Simulation summary

- Ta12Sn3Au (Fm-3, cubic): SG4 formation energy per atom -0.1 eV/atom
- Fe2Pd5(001) surface (C2/c, monoclinic), film thickness 7.0 Å: HSE06 vacuum work function 4.6 eV
- Ba2MgBi2 (C2/c), In substituting for Mg, 1 in 6: SevenNet-l3i5 (machine-learned potential) ΔE_sub 0.6 eV
- Y2CN2O2(11-20) surface (P-3m1, trigonal), film thickness 5.5 Å: HSE12 calculated minimum direct energy gap 4.054 eV
- Rb4Cd2PbSn (Amm2, orthorhombic): MACE-MPA-0 (machine-learned potential) formation energy per atom -0.2 eV/atom
- Mg2NiBr6 (C2/m), Cl substituting for Br (next to 2 Mg and 1 Ni), 1 in 18: r2SCAN+rVV10 total magnetic moment per cell 6 μ_B, maximum site-projected spin moment 1.566 μ_B
- ordered Rb0.5K0.5SbS2(100) surface (C2, monoclinic), film thickness 11.4 Å: HISS EA 2.8 eV
- SrScPt2In (I-4m2, tetragonal), W replacing Sc (W_Sc), 1 out of 5: HSE06 ΔE_sub 3.7 eV
- NiCu2Al(100) surface (I-4m2, tetragonal), film thickness 5.4 Å: LDA vacuum work function 4.6 eV
- Sr6SeTe5 (C2/m), (010) surface, 13.9 Å film: MACE-MPA-0 (machine-learned potential) surface energy σ 0.6 J/m^2
- SrCuBi (P63/mmc, hexagonal), Pd replacing Cu (Pd_Cu), 1 out of 8: LDA (remark: doubtful: it includes the strain energy of another functional's geometry) ΔE_sub -0.8 eV
- PrAuAl (Pnma, orthorhombic): PBEsol length of lattice vector a 7.400 Å, lattice parameter b 4.539 Å, lattice parameter c 7.631 Å, calculated density 9.456 g/cm³, average distance from each atom to its closest neighbor 2.777 Å, minimum distance between any two atoms 2.647 Å
- ordered ZnAl0.5In0.5NO (Pc, monoclinic): mBJ median of the optical transition energies 9.101 eV
- WMo2ReSe8 (Pm, monoclinic), sheet, 2-layer stack: r2SCAN+D3(BJ) vacuum work function 3.9 eV
- Ba3Zn2Pb4 (C2/m, monoclinic): HSE06 formation energy per atom -0.5 eV/atom
- Pb3CdSeTe3 (Pmmm, orthorhombic), neutral Pb vacancy defect (Vac_Pb) (site 2 of 2), 32-atom supercell: PBEsol (remark: doubtful) total magnetic moment per cell 0.282 μ_B, maximum site-projected spin moment 0.031 μ_B
- PdAg3(10-10) surface (P63/mmc, hexagonal), film thickness 9.8 Å: r2SCAN+D3(BJ) vacuum work function 4.5 eV
- La2SnSe5 (Pbam), (100) surface, 4.0 Å film: r²SCAN surface energy σ 0.4 J/m^2
- ordered Cs0.2Rb0.8Br(100) surface (I4/mmm, tetragonal), film thickness 9.8 Å: optB88-vdW ionization energy 5.6 eV
- Pb5SnS6 (P2/m), (110) surface, 10.8 Å film: HSE06 ionization energy 5.0 eV
- NiAuSnSb, (11-20) film, ~10 Å thick, indexed on the ordered crystal's axes, outermost Sn replaced by In: HSEsol D(E) averaged from about 0.2 eV below to about 0.2 eV above E_F 0.378 states/eV per atom
- Pd5SnSe2 (I4/mmm, tetragonal): rVV10 cell volume per atom 19 A^3/atom
- Zr2Ti3RuN6(010) surface (C2/m, monoclinic), film thickness 4.6 Å: r2SCAN+D3(BJ) surface energy σ 3.1 J/m^2
- wurtzite-kesterite Ag2ZnSiS4, In replacing Zn (In_Zn), 1 out of 4: HSE06 length of lattice vector a 6.490 Å, lattice parameter b 6.750 Å, lattice parameter c 10.31 Å, mean dopant-site bond length (CN = 4) 2.639 Å, ΔV_atom/V_atom 2.375 %